Computed values

| crystal | symmetry | method | result |
|---|---|---|---|
| cubic Cd1 Ni4 Th1 | #216 | r2SCAN | field gradient Vzz (Th) 0.00 ×10²¹ V/m²; field gradient Vzz (Ni) -4.21 ×10²¹ V/m²; field gradient's asymmetry (Ni) 0.00; quadrupole coupling size (Ni) 16.5 MHz; highest NQR line (Ni) 8.25 MHz; field gradient Vzz (Cd) 0.00 ×10²¹ V/m² |
| monoclinic C8H10N4NiO6 | #14 | r²SCAN+rVV10 | field gradient Vzz (Ni) -5.97 ×10²¹ V/m²; field gradient's asymmetry (Ni) 0.30; quadrupole coupling size (Ni) 23.4 MHz; highest NQR line (Ni) 11.9 MHz |